First-principles data

r²SCAN+rVV10 gives ordered In₀.₅Ga₀.₅Se (11-20) in P6₃mc, no. 186 a specific surface energy of 0.8 J m-2. r²SCAN gives IrScBa₂O₆ in Fm-3m, no. 225 an average volume per atom of 14 Å^3/atom. r²SCAN gives Li4MgHf15N20 in P4/m a net magnetic moment μ of 0.0 μB per atom. r²SCAN predicts that VLa₂LiO₆ in C2, no. 5 (temperature: 300) has a c-axis lattice thermal conductivity at 300 K from the Boltzmann transport equation with r2SCAN of 6.04 W/mK. r²SCANh gives Ga2GeS in I-42d an E_form of -0.4 eV atom⁻¹. HSE06 gives bismuth orthoborate in Cc, no. 9 a calculated Eg^dir of 4.83 eV. G0W0@r²SCAN gives olivine-type Mg₂GeS₄ (gap: G0W0) a calculated Eg^dir (G0W0, no excitonic effects) of 4.34 eV. r²SCAN gives MoTeO₆ in R-3, no. 148 a shear modulus G of 104 GPa and an E-modulus of 216 GPa. r²SCAN predicts that the (001) surface of LaZn10Al in I41/amd has a specific surface energy of 1.1 J m-2. Ziman's formula (on r²SCAN's electron-phonon coupling, with PBEsol's spin-orbit correction) predicts that Cu₂BaNaSb₂ in P-3m1, no. 164 (spin-orbit: if heavy) has a relative increase in electron-phonon resistivity with temperature at 300 K in r²SCAN (spin-orbit correction included, if any) of 0.349 % per K. r²SCAN predicts that AgCu₂Pd₄H₃ in I4mm, no. 107 (spin-orbit: if heavy) has a logarithmic average phonon frequency ω_log of 32.6 meV, a London magnetic penetration depth of the defect-free crystal (r2SCAN plus any SOC correction) of 43 nm, a clean-limit coherence length (r2SCAN, with any SOC correction) of 913 nm, a superconducting gap variation across the Fermi surface (r2SCAN, SOC-corrected where applicable) of 164 % and a λ⟨ω²⟩ (r2SCAN, with any SOC correction) of 965 meV². r²SCAN, from the Fermi surface predicts that Nb₄BaO₆ in P4/mmm, no. 123 has a mean plasma frequency of 3.22 eV. HSE06 predicts that GaAgGe₂P₄ in I-42m, no. 121 has a calculated Eg^dir of 0.59 eV. Boltzmann equation in r²SCAN+rVV10 gives magnesium sulfide in F-43m, no. 216 (temperature: 300) a directionally averaged lattice thermal conductivity κL at 300 K from the r2SCAN phonon BTE of 42.00 W/mK, a vdW-corrected r2SCAN phonon thermal conductivity κph in the direction of poorest heat conduction at 300 K of 42 W/mK, a ratio of largest to smallest principal lattice thermal conductivity at 300 K from the phonon Boltzmann equation at the r²SCAN level of 1.00, an average phonon linewidth-to-frequency ratio at 300 K from the Boltzmann transport equation with r2SCAN of 0.66 % and a fraction of the phonon thermal conductivity carried by interband tunneling at 300 K (r2SCAN BTE) of 0.47 %. HSE06 predicts that K2Sn2S3 in I213 has a calculated Eg^dir of 1.61 eV. DD-r²SCANH with spin-orbit coupling gives gallium monoxide in Pnnm, no. 58 a calculated band gap Eg of 4.0 eV.